DFT results

gaseous SeO2F⁻, singlet, anion of: fluorodioxoselenium by ωB97X-D3(BJ) => Hirshfeld charge q(Se) 0.33 e, partial charge per O atom (Hirshfeld) -0.50 e, Hirshfeld charge q(F) -0.32 e
gaseous Se(OH)⁻, singlet, anion of: hydroxoselenium by ωB97X-D3(BJ) => Hirshfeld charge q(Se) -0.71 e, Hirshfeld partial charge of the OH fragment -0.29 e
gaseous SeEtF⁺, doublet, cation of: ethylfluoroselenium by ωB97X-D3(BJ) => Hirshfeld charge q(Se) 0.74 e, Hirshfeld charge on the ethyl group 0.29 e, Hirshfeld charge q(F) -0.03 e, unpaired spin population on selenium from Hirshfeld analysis 0.81, Hirshfeld ρ_spin(C₂H₅) 0.09, unpaired spin population on fluorine from Hirshfeld analysis 0.10
gaseous SeH(iPr)⁻, doublet, in loosely held pieces, anion of: hydrido(isopropyl)selenium by ωB97X-D3(BJ) (remark: the ion is at best metastable) => Hirshfeld charge q(Se) -0.80 e, unpaired spin population on selenium from Hirshfeld analysis 0.01
gaseous Se(NMe2)(OH)⁻, doublet, anion of: (dimethylamido)(hydroxo)selenium by ωB97X-D3(BJ) => Hirshfeld charge q(Se) -0.19 e, net charge on the dimethylamino ligand from Hirshfeld population analysis -0.38 e, Hirshfeld partial charge of the OH fragment -0.43 e, unpaired spin population on selenium from Hirshfeld analysis 0.55, Hirshfeld spin population of the NMe2 group 0.24, Hirshfeld spin density on the hydroxide ligand 0.21
gaseous SeBr3⁺, singlet, cation of: selenium tribromide by ωB97X-D3(BJ) => Hirshfeld charge q(Se) 0.49 e, partial charge per Br atom (Hirshfeld) 0.17 e
gaseous Se(OMe)2, name: dimethoxoselenium by ωB97X-D3(BJ) => Hirshfeld charge q(Se) 0.23 e, Hirshfeld charge summed over the atoms of a single methoxo ligand -0.12 e
gaseous SeF6⁺, doublet, in loosely held pieces, cation of: selenium hexafluoride by ωB97X-D3(BJ) => Hirshfeld charge q(Se) 0.91 e, lowest Hirshfeld (stockholder) charge at any one fluorine centre -0.02 e, most positive Hirshfeld charge on a single F atom 0.15 e, unpaired spin population on selenium from Hirshfeld analysis 0.00, lowest Hirshfeld spin population on a single F atom 0.00, maximum Hirshfeld net spin (α − β) at any one fluorine centre 0.99
gaseous Se(OMe)⁺, triplet, cation of: methoxoselenium by ωB97X-D3(BJ) => Hirshfeld charge q(Se) 0.74 e, Hirshfeld (stockholder) charge of coordinated methoxide 0.26 e, unpaired spin population on selenium from Hirshfeld analysis 1.58, Hirshfeld spin population on the methoxo ligand 0.42
gaseous SeH(NMe2)⁻, doublet, in loosely held pieces, anion of: (dimethylamido)hydridoselenium by ωB97X-D3(BJ) => Hirshfeld charge q(Se) -0.77 e, unpaired spin population on selenium from Hirshfeld analysis 0.02
gaseous SeHBr⁻, doublet, anion of: bromohydridoselenium by ωB97X-D3(BJ) => Hirshfeld charge q(Se) -0.39 e, Hirshfeld charge q(H) 0.00 e, Hirshfeld charge q(Br) -0.61 e, unpaired spin population on selenium from Hirshfeld analysis 0.65, unpaired spin population on hydrogen from Hirshfeld analysis 0.01, unpaired spin population on bromine from Hirshfeld analysis 0.34
gaseous Se(OMe)⁻, singlet, anion of: methoxoselenium by ωB97X-D3(BJ) => Hirshfeld charge q(Se) -0.62 e, Hirshfeld (stockholder) charge of coordinated methoxide -0.38 e